Hf4N3 [R3m] by r²SCAN -> saturation magnetic polarisation Js 0.086 T, spin polarization at EF -69 %